First-principles data

K₂TlNpCl₆ in P2₁/c
functional: r2SCAN+rVV10
effective mass of holes in the a direction: 14 m_e
mh* (∥ b): 22 m_e

RbPuGeS₃ in P2₁/m
functional: r2SCAN+rVV10
mh* (∥ b): 5.3 m_e
hole mass 2° off [101]: 46 m_e

C₆H₁₀MnN₈O in P-1
functional: r2SCAN+rVV10
mh* (∥ b): 1.1 m_e
effective mass of holes in the a direction: 38 m_e

CsHgRuBr₆ in C2
functional: r2SCAN+rVV10
mh* (4° from a): 2.7 m_e
mh* (∥ b): 9.9 m_e
m* of holes at 4° from the normal to (001): 11 m_e

KCrVBr₆ in P-31c
functional: r2SCAN+U+rVV10
mh (∥ ab): 26 m_e

C₂₂H₂₄La₂O₁₆ in P-1
functional: r2SCAN+rVV10
effective mass of holes in the a direction: 3.2 m_e

Cs₃Pm₂AcTe₆ in C2/m
functional: r2SCAN+rVV10
effective mass of holes in the a direction: 0.50 m_e
mh* (∥ b): 0.50 m_e
out-of-plane hole effective mass (⊥ ab): 2.6 m_e

MgAu₂O₄ in I4₁/a
functional: r2SCAN
mh (∥ ab): 0.62 m_e
mh* (∥ c): 12 m_e

Cu₃Zn₃(AsO₄)₄ in P2₁/c
functional: r2SCAN
mh* (∥ b): 9.0 m_e
effective mass of holes in the a direction: 18 m_e

C8H9ClO2 in Pnma
functional: r2SCAN+rVV10
mh* (∥ c): 1.9 m_e
effective mass of holes in the a direction: 2.4 m_e
mh* (∥ b): 4.9 m_e

RbSb₂(PO₄)(SO₄)₂ in P-1
functional: r2SCAN
hole mass 7° off [1−11]: 1.7 m_e
hole effective mass mh* at 16° from [010]: 7.9 m_e
effective hole mass along a direction tilted 21° from the normal to the b–c plane: 22 m_e

C20H18N2O6 in P-1
functional: r2SCAN+rVV10
effective hole mass along a direction tilted 11° from the normal to the b–c plane: 0.97 m_e
hole mass 13° off [01−1]: 2.3 m_e
hole mass 15° off [011]: 7.7 m_e

C₈H₂Br₄S₂ in C2/c
functional: r2SCAN+rVV10
mh* (∥ b): 2.8 m_e
hole mass 5° off [101]: 43 m_e

PdH₆C₄O₄ in P2₁/m
functional: r2SCAN+rVV10
mh* (∥ b): 0.36 m_e

CsClO₃ in R3m
functional: r2SCAN
mh (∥ ab): 7.5 m_e
mh* (∥ c): 2.2 m_e

K₂CaZr₃O₈ in R3m
functional: r2SCAN
mh (∥ ab): 3.4 m_e
mh* (∥ c): 15 m_e